Computed values

Task: estimate the LDA result for a (100)-oriented surface of tetragonal Rb4IrO4 in I4/m (12.2 Å thick film) (remark: not the ground state).
Answer: largest on-site spin moment 1.534 μ_B

Q: What does r²SCAN give for Ba2CrNbO6 in Fm-3m (remark: not the ground state)?
A: The largest on-site spin moment is 2.536 μ_B.